Computed values

| Crystal | Symmetry | System | Functional | Result |
|---|---|---|---|---|
| Hf2TiNi2Pd2As4 | Pm | holes | HSE06 + SOC | Seebeck coefficient at 900 K (doping 1e+18 per cm³) -3 μV/K; Seebeck coefficient at 900 K (doping 1e+19 per cm³) -2 μV/K; Seebeck coefficient at 900 K (doping 1e+20 per cm³) 7 μV/K; Seebeck coefficient at 900 K (doping 1e+21 per cm³) 44 μV/K |
| gallium antimonate | Cmmm | T/K = 600 | r2SCAN meta-GGA | lattice thermal conductivity within one 100 nm grain (a) 10 W/(m K); lattice thermal conductivity within one 100 nm grain (b) 6.2 W/(m K); lattice thermal conductivity within one 100 nm grain (c) 14 W/(m K) |
| C12H24Cl2CuMn2N4O8 | P-1 | - | r2SCAN+rVV10 | highest phonon frequency 3433 cm-1; highest longitudinal phonon frequency at gamma 3433 cm-1; mean phonon frequency 1116 cm-1; Debye temperature of the mean phonon frequency 2142 K; widest phonon gap 1332 cm-1; zero point energy 207.6 meV/atom |
| tribarium tungstate | Fm-3m | electron transport | HSE06 + SOC | Seebeck coefficient at 900 K (doping 1e+18 per cm³) -705 μV/K; Seebeck coefficient at 900 K (doping 1e+19 per cm³) -506 μV/K; Seebeck coefficient at 900 K (doping 1e+20 per cm³) -311 μV/K; Seebeck coefficient at 900 K (doping 1e+21 per cm³) -134 μV/K |